First-principles data

When omega-phase Nb is calculated with r²SCAN, the formation enthalpy is 0.2 eV per atom.
When EuCm(PO4)2 (I-4m2) is calculated with r²SCAN, the theoretical fundamental gap including spin–orbit effects is 0.05 eV.
When RuH2Cl6 (C2/c) is calculated with r2SCAN+rVV10, the electron effective mass at 2° from the c axis is 3.6 m_0, the b-axis electron effective mass is 32 m_0 and the electron effective mass m* along a direction tilted 2° from the reciprocal axis a* is 41 m_0.
When Sc2(TeO3)3 (P2_1/c) is calculated with r²SCAN, the average Bader charge of Sc is 2.16 e, the average Bader charge of Te is 2.38 e and the average Bader charge of O is -1.28 e.